Task: estimate the r²SCAN result for W5MoN6 (P3m1).
Answer: formation energy from the elements -0.1 eV atom⁻¹